DFT results

According to r2SCAN, Ba2Ag6Zn3 (P-62m) has an unscreened Drude plasma frequency ħω_p of 4.07 eV, a lowest volume plasmon energy E_p of 7.78 eV, a LSPR quality factor −ε′/ε″ (λ = 633 nm) of 0.74, a solar absorptance of an opaque sample of 33 %, a daylight transmittance of a 10 nm film of 29 % and a hyperbolic bandwidth of 0.00 eV. At the r2SCAN level, ordered Sr0.5Ca0.5PtGa2 (Amm2) shows a number of electrons in occupied 5d states per Pt atom of 9.0, a centroid of the occupied Pt 5d PDOS (E_F = 0) of -3.73 eV, a number of electrons in occupied 4s states per Ga atom of 1.3, a centroid of the occupied Ga 4s PDOS (E_F = 0) of -6.33 eV, a number of electrons in occupied 4p states per Ga atom of 2.4 and a centroid of the occupied Ga 4p PDOS (E_F = 0) of -2.98 eV. At the r2SCAN level, Ba6Rh2Au (P-31m) shows a theoretical band gap of 0.0 eV. At the HSE06 level, Ag3OF2 (C2/m) shows a largest sphere-integrated Ag moment magnitude of 0.42 Bohr magnetons and a largest sphere-integrated O moment magnitude of 0.39 Bohr magnetons. At the r2SCAN with spin–orbit coupling level, cubic double perovskite Rb2KBiF6 shows a r2SCAN band gap with spin-orbit coupling of 4.53 eV. At the r2SCAN+rVV10 level, CsTlTiI6 (P312) shows an average partial charge on cesium by Bader partitioning of 0.83 e, an average partial charge on thallium by Bader partitioning of 0.61 e, an average partial charge on titanium by Bader partitioning of 1.75 e and an average partial charge on iodine by Bader partitioning of -0.53 e. At the r2SCAN level, NdY3S6 (P2_1/m) shows a number of electrons in occupied 5d states per Nd atom of 1.8, a number of electrons in occupied 4d states per Y atom of 1.7, a number of electrons in occupied 3p states per S atom of 4.8 and an occupied S 3p band center relative to the valence band maximum of -2.14 eV. According to r2SCAN, epsilon1-Cu3Ge has a stiffness matrix element C44 of 51.7 GPa, a stiffness matrix element C55 of 51.2 GPa and a stiffness matrix element C66 of 58.5 GPa.